DFT results

Ca3BiClBr2 (P4/mmm, no. 123) was studied in DFT (PBEsol), where its second-order elastic constant C13 equals 9.34 GPa, its second-order elastic constant C33 equals 75.92 GPa, its second-order elastic constant C44 equals 13.92 GPa, its ν_VRH equals 0.241, its polycrystalline P-wave velocity equals 3.874 km s⁻¹ and its transverse wave speed c_T in a polycrystalline solid equals 2.262 km s⁻¹.